Cu [Fm-3m, #225], unsupported (110) film with a thickness of 1.14 nm, made, 9 atomic layers thick, top surface covered by an ordered fluorine overlayer at 5.5 atoms nm⁻², T = 300 K, current ∥ [001] | r2SCAN (remark: not checked against measurements) | ballistic conductance per unit width 11.6 G₀/nm | Sharvin conductance per unit area 0.793 ×10¹⁵ S/m² | area-normalized ballistic conductance relative to bulk 0.716 | conductivity normalised by its bulk value at the same constant τ 0.539 | ballistic conductance normalised by that of the bare film for the same transport direction 0.823
Ge(100)(2×1) with two H atoms per dimer (one on each Ge), etch step (*Ge)2GeI2 → the surface without it + GeI2(g) (GeI2 leaving; once the site has reacted with 1 HI), cell area 1.28 nm² | rev-vdW-DF2//r²SCAN+rVV10 (remark: r2SCAN+rVV10 missed its lab check on barriers; the saddle may be that of another motion) | E_a 1.16 eV | reverse barrier height measured from the adsorbed product state 0.08 eV | ΔE_overall (maximum of later-state minus earlier-state energy, incl. desorption) 1.84 eV
O interstitial near the amorphous HfO2/amorphous InGaZnO4 interface, a-InGaZnO4, distance to interface 1: 1.6 Å, bonded neighbors at q = 0: 1 In, 1 O, 1 Zn, at q = -2: 1 Hf, 1 In, 1 Zn | HSE06 (remark: one site in one model; a metastable level; the glass itself may hold the carrier; this method missed its lab check; includes rebonding) | 1D configuration coordinate offset ΔQ, charge states 0/-1 10.1 amu^½ Å
O interstitial near the amorphous ZrO2/amorphous Al2O3 interface, site 0.2 Å deep on the a-Al2O3 side of interface 2, coordination 1 Al + 1 O + 2 Zr for q = 0, 1 Al + 2 Zr for q = -2 | HSE06 (remark: one site in one model; not converged with the cell's size; this method missed its lab check; includes rebonding) | 1D configuration coordinate offset ΔQ, charge states 0/-2 10.8 amu^½ Å
corundum (Al2O3), Rh_i, minimum-energy configuration at every charge state | DD-r²SCAN (remark: not checked against measurements) | trap level E_t − E_v (3+/2+) 4.31 eV | pressure coefficient of the (+3/+2) charge transition level with respect to the valence band edge -9 meV/GPa | d[E_C − ε(+3/+2)]/dP 59 meV/GPa
amorphous Al2O3 on an amorphous In3GaZn2O8 substrate, O atom (bonded to 2 Al at 1.72 to 1.73 Å and 1 In at 2.24 Å; 2.9 Å from the defect's centre; 0.6 Å into the amorphous In3GaZn2O8 from the interface) at an O vacancy (charge 0; 1.2 Å into the amorphous Al2O3 from the interface) in a stack | PBEsol ΔSCF on HSE06 geometries (remark: atoms' shifts narrowly missed their lab check; one small model of the interface) | ΔE_B(O 1s) relative to the same atom in the defect-free system -0.16 eV | initial-state contribution to the O 1s core-level shift relative to the same atom without the defect 0.00 eV | final-state relaxation contribution to the O 1s BE shift vs. the same atom with no defect -0.16 eV
CH3CH(CH3)OH* → CH3CH(CH3)O* + H* on Mo(110) precovered with 4.5 N(CH3)2/nm², supercell area of 1.12 nm² | r²SCAN+rVV10//rev-vdW-DF2 (remark: the same calculation in rev-vdW-DF2 missed its lab check on clean surfaces' barriers; the layer rearranges into a higher form than its reference, and a lower one may exist) | transition-state energy relative to the adsorbed reactant 0.32 eV
bixbyite In2O3 [Ia-3], Zn on In's site next to a vacancy of In, on the In site with 6 O neighbours at a mean 2.18 Å and the In site with 6 O neighbours at a mean 2.19 Å, net spin 0 μB at charge -2 and 1 μB at charge -3, in a metastable form at charge -2 | DD-r²SCAN (remark: one charge is never the lowest (negative U); a lower electronic state was found; the pair isn't bound at some charges; one vibration describes it poorly; the host also self-traps holes; from an extrapolated curve; such barriers missed their lab check, and real ones can be far lower) | Marcus barrier for valence-band hole capture by the -3 charge state 0.05 eV
single Re atom on S-deficient freestanding monolayer 1T-ZrS2, with a closest pair of S atoms removed from the top and bottom surfaces, adsorption site, 46-atom periodic sheet | HSE06+rVV10 on r²SCAN+rVV10 geometries | energy of the highest occupied state referenced to the atom-side vacuum level -5.49 eV | E_LUMO vs. vacuum level on the side with the atom -4.78 eV
Ta2AlC (tantalum aluminum carbide) [P63/mmc, #194], V_Al–Cl complex, Cl coordinated by 3 Ta, vacancy formation energy included, Cl from HCl releasing H2, removed Al referenced to elemental Al | PBEsol on rescaled r²SCAN geometries (remark: not checked against measurements) | E_sol (no ZPE) 3.23 eV | solution energy including r2SCAN zero-point energy 3.24 eV
Al(111) with Bi in a quarter of its top layer | PBEsol (remark: the added element's arrangement is assumed) | electron work function 4.11 eV
short-circuited Mo(110)/Hf0.5Zr0.5O2(001)/Mo(110) capacitor with a polar Pca2_1 film, 8 cation planes thick, ordered alloy, bcc Mo strained to fit the film, abrupt single-domain model, polarization counted from cubic fluorite, with 1/2 O added and 1/2 H added for each outermost cation at its top interface, polarized toward the top interface | PBEsol on r²SCAN+rVV10 geometries (remark: not checked against measurements) | top-interface CBO shift from the stoichiometric-interface value 0.05 eV
CH3CH2I adsorbed on the (0001) surface of ruthenium precovered with 1.3 dmpd per nm², 1.59 nm² cell, dmpd: 2,4-dimethylpentadienyl | optB88-vdW//rev-vdW-DF2 (remark: the same calculation in rev-vdW-DF2 missed its lab check on clean surfaces) | energy of adsorption (negative = exothermic) -1.29 eV
amorphous gallium zinc oxide with an atomic Ga:Zn ratio of 5:1, O atom (of a hydroxyl; neighbours Ga at 1.89 Å (which has 4 O), Ga at 1.89 Å (4 O); H at 0.973 Å; 0.97 Å from the defect) at interstitial H (charge +1; as a hydroxyl; nearest metals Ga at 2.4 Å, Ga at 2.4 Å, Ga at 2.8 Å, Ga at 3.0 Å and Ga at 3.1 Å), broadened by 1 eV, energy scale aligned to the experimental peak of ZnO | r²SCAN with a full core hole (remark: not checked against measurements; a learned potential made the glass) | O K-edge peak absorption cross section (single peak) 1.98 Mb
amorphous indium tin zinc oxide (In:Sn:Zn = 4:1:1 in atomic ratio) with interstitial hydrogen, averaged over sites | HSE06 (remark: a learned potential made the glass; not checked against measurements; leaves out levels buried in the valence band, so may be too shallow; some of its traps are shallow in r2SCAN, and may ionise in a larger cell) | occupied KS defect state energy referenced to the conduction-band minimum in the -1 charge state, as OH beside two trapped electrons -0.58 eV
SiH adsorbed on Si-terminated Mo3Si(110) precovered with 8.9 C per nm², 1.35 nm² cell | RPBE//rev-vdW-DF2 (remark: the same calculation in rev-vdW-DF2 missed its lab check on clean surfaces; the surface itself rearranges; the layer rearranges into a higher form than its reference, and a lower one may exist; may include a further rebuilding of the surface) | ΔE_form (ref. SiH4(g) and H2(g)) 0.35 eV
ZrCl2* on Al-terminated D0₂₃ (tI16) ZrAl3(110) | optB88-vdW//rev-vdW-DF2 (remark: the same calculation in rev-vdW-DF2 missed its lab check) | formation energy relative to Zr(s), HCl(g) and H2(g) -4.11 eV
aqueous cleavage of the Si-Si bond of SiH-Si at a corner of a ten-atom cage cut from silicon and capped with H, as on a (111) face (a cluster model of silicon) by water (helped by NH3), 3 additional explicit water molecules, 1 M etchant, direct pathway without adduct formation | LC-ωPBE-D3(BJ)/SMD//B3LYP-D4 (remark: this method missed its lab check) | Gibbs energy change ΔG for forming the prereaction complex from the separated reactants at 25 °C 23.0 kJ mol⁻¹ | G(TS1) − G(separated reactants) for Si–O formation, Si–Si cleavage and H transfer at 25 °C 83.8 kJ mol⁻¹ | Gibbs free energy of the intermediate (bond cleaved, new group on the central atom) relative to the separated reactants at 25 °C 81.1 kJ mol⁻¹ | Gibbs energy ΔG of transition state 2 (transfer of hydrogen) relative to the infinitely separated reactants at 25 °C 101.8 kJ mol⁻¹ | G(product complex) − G(separated reactants) at 25 °C -3.5 kJ mol⁻¹
MgSiO3 in non-crystalline form, one He atom, at one cell's bottleneck, in a ring of 2 Mg, 3 Si and 5 O atoms, centred 1.75 Å from the nearest atom of the undisturbed glass, closest contact He to O 2.10 Å | r²SCAN on r²SCAN+rVV10 geometries (remark: not checked against measurements; a learned potential made the glass) | permeation energy barrier ΔE_perm (top of the easiest pathway through the glass, with the free gas as zero) 1.16 eV | E_TS − E_min for diffusion (TS: highest point of the easiest path through the glass, min: lowest-energy site) 1.01 eV
perovskite polymorph of KNbO3, (111)-oriented film under +2% biaxial strain, space group Cm | PBEsol (remark: not checked against measurements) | softest optical mode frequency at Γ (20 atoms per cell, LO-TO splitting not included) 114 cm^-1 | highest zone-centre optical phonon frequency in the 20-atom cell without LO-TO splitting 866 cm^-1
Co [P63/mmc], randomly placed interstitial B atoms, 3.1 per 100 lattice sites, begun with parallel moments | PBEsol | electronic density of states at the Fermi energy, N(E_F) 0.84 states/(eV atom)
CH4-adsorbed hydroxylated m-ZrO2 (001) surface, 7.5 bridging OH groups/nm², adsorbed without dissociation, 0.93/nm² | rev-vdW-DF2//r²SCAN+rVV10 (remark: not checked against measurements) | adsorption energy, defined as E(adsorbate/surface) − E(surface) − E(free adsorbate) -0.18 eV
HfZrO4 [Pc], C on O's site next to Si on Hf's site, polar orthorhombic phase, Hf and Zr in alternate (001) planes, charge -1, spin 1/2, on the O site with 2 Hf and 2 Zr at a mean 2.19 Å, about C1 symmetry, nucleus: Zr with 6 O at 2.04 to 2.28 Å and 1 C at 2.33 Å, 2.33 Å from the atom with the most spin | HSE06 (remark: this charge is never the stable one) | f-orbital spin population in the atom's PAW sphere 0.001 electrons
amorphous InGaZnO4, Ga atom (bonded to 5 O; 3.44 Å from the defect) at an O vacancy holding one H (charge -1; as H on metal; the missing O was bonded to 1 In, 2 Ga and 1 Zn; nearest metals Ga at 1.5 Å, Zn at 1.7 Å, In at 2.4 Å, Ga at 2.5 Å and Ga at 2.9 Å) | r2SCAN (remark: not checked against measurements; a learned potential made the glass; it may ionize in a larger cell; metals trap two of the electrons, and in HSE06 such forms are almost never as stable as charge +1; without the cell's charged background, about 0.2 eV higher per unit of positive charge; with the core hole its sign may differ) | Ga 1s XPS binding energy shift (initial-state approximation) referenced to the mean of all Ga sites in the defect-free film 0.02 eV | initial-state Ga 1s core-level binding energy shift relative to the same atom in the defect-free structure -0.04 eV
β-Si3N4 [P63/m], interstitial Ag, charge -2, spin 1/2, about Cs symmetry, nucleus: Ag with 6 N at 2.55 to 2.89 Å and 5 Si at 2.63 to 2.92 Å, part of the defect, 2.7 Å from the atom with the most spin | r²SCAN on HSE06 geometries (remark: this charge is never the stable one) | atomic spin population (Voronoi partitioning) 0.135 electrons
hydrogenated a-C containing 36 atom % H (C96H54 supercell), reaction C=C + HCl → C(Cl)-CH of one molecule with one C=C bond, at one 1.36 Å bond picked as typical, with the attacked C bonded to 3 C, and the double bond's other C to 3 C at angles of 117° and 117° to the bond, with the molecule beside it, before it reacts | r²SCAN+rVV10 (remark: the glass is a bond-switching model; the molecule is no longer intact at the start) | distance from the attacked C to the double bond's other C 1.44 Å | d(C–Cl) between the attacked atom and the Cl from the molecule 3.85 Å | distance of the transferred hydrogen atom from the molecule's chlorine atom 1.81 Å | distance from the double bond's other C to the transferred H 1.18 Å
wz-ZnO with Ce and compensating vacancies on 2.08% and 2.08% of the cation lattice sites, respectively, fully relaxed, single Zn46CeO48 SQS | HSE06 (remark: this method missed its lab check) | computed band gap (counting any defect levels) 2.51 eV
TiAl intermetallic [P4/mmm, #123], unsupported (110) film with a thickness of 1.83 nm, made, hkl in the 4-atom cell basis, number of atomic layers = 13, both surfaces terminated by Al | r2SCAN (remark: magnetic here, unlike the bulk, perhaps spuriously) | relaxed interlayer distance between layers 1 and 2 from the top 1.293 Å | relaxed interlayer distance between layers 2 and 3 from the top 1.419 Å | relaxed interlayer distance between layers 3 and 4 from the top 1.423 Å
low-cristobalite SiO2(101) carrying 4.9 single (Q³) SiOH groups per 100 Å², reaction O-Sn(iPr)(NMe2)2* + H2O → O-Sn(iPr)(NMe2)(OH)* + HNMe2 (co-reactant's ligand exchange; following O-H* + Sn(iPr)(NMe2)3 → O-Sn(iPr)(NMe2)2* + HNMe2; the grafted Sn is bonded to one O of the surface), cell area 1.63 nm² | transition-state theory on HSE06-D3(BJ)//r²SCAN+rVV10 with a ωB97M-V cluster correction (remark: r2SCAN+rVV10 missed its lab check on barriers; the products lie above the transition state) | log10 of the gas-surface reaction rate per available site (s⁻¹) at a reactant partial pressure of 1 Torr and 400 °C 4.6 | log10(k/s⁻¹) from the adsorbed state at 100 °C 10.1 | log10(k/s⁻¹) from the adsorbed state at 200 °C 10.5 | log10(k/s⁻¹) from the adsorbed state at 300 °C 10.8 | log10(k/s⁻¹) from the adsorbed state at 400 °C 11.0
monoclinic HfO2 [P21/c], Sr on Hf's site next to Ti on Hf's site, charge -1, spin 1/2, about C1 symmetry, nucleus: O with 1 O at 2.12 Å and 3 Hf at 2.13 to 2.20 Å, with the most spin | HSE06 (remark: this charge is never the stable one) | atomic p spin population ρ_p (PAW sphere) 0.504 electrons
amorphous InGaZnO_x (In/Ga/Zn molar ratio 2/1/1), O atom (bonded to 3 In and 1 Zn; 2.43 Å from the defect) at an O vacancy holding one H (charge -1; as H on metal; the missing O was bonded to 1 In, 1 Ga and 1 Zn; nearest metals Ga at 1.5 Å, In at 1.8 Å, Zn at 2.1 Å, In at 3.6 Å and In at 3.6 Å) | LAK on r²SCAN geometries (remark: such values missed their lab check; a learned potential made the glass; it may ionize in a larger cell; metals trap two of the electrons, and in HSE06 such forms are almost never as stable as charge +1; the sign means little, as η is near 1) | ¹⁷O quadrupole coupling constant (C_Q) -3.11 MHz
rutile (TiO2), H_i-Al_Ti complex, charge 0, C1 symmetry, atom: the defect's Al, with 6 O and 1 H as neighbours | r2SCAN (remark: the perfect host has unstable modes in r2SCAN) | Einstein wavenumber ν̃_E in the stiffest direction with the remaining atoms held fixed 457 cm^-1 | single-atom vibrational frequency along the axis of intermediate stiffness with all other atoms frozen 388 cm^-1 | ν̃_E (softest axis, all other atoms fixed) 355 cm^-1